{"formula": "AuBa2Ga5", "sg": "Cmcm", "xc": "r2SCAN meta-GGA", "field gradient Vzz (Au) [×10²¹ V/m²]": 51.0, "field gradient's asymmetry (Au)": 0.44, "quadrupole coupling size (Au) [MHz]": 674, "highest NQR line (Au) [MHz]": 348}
{"formula": "AuPdTiZr", "sg": "P4mm", "xc": "r2SCAN meta-GGA", "field gradient Vzz (Au) [×10²¹ V/m²]": -21.3, "field gradient's asymmetry (Au)": 0.00, "quadrupole coupling size (Au) [MHz]": 281, "highest NQR line (Au) [MHz]": 141}
{"formula": "NaMg4Os2H13", "sg": "P63/mmc", "xc": "r2SCAN meta-GGA", "field gradient Vzz (Os) [×10²¹ V/m²]": 1.67, "field gradient's asymmetry (Os)": 0.00}
{"formula": "Co4Ir", "sg": "I4/m", "xc": "r2SCAN meta-GGA", "field gradient Vzz (Ir) [×10²¹ V/m²]": 1.42, "field gradient's asymmetry (Ir)": 0.00}